1. O vacancy near the interface of monoclinic ZrO2(001) on amorphous SiO2, d = 0.8 Å from interface 2 into the monoclinic ZrO2 layer, site with 2 Zr nearest neighbours: HISS (remark: one site in one model; the same calculation in HSE06 missed its lab check) (+2/+1) charge transition level above the VBM of monoclinic ZrO2 4.34 eV, (+1/0) charge transition level above the VBM of monoclinic ZrO2 5.03 eV, (0/-1) charge transition level above the VBM of monoclinic ZrO2 5.77 eV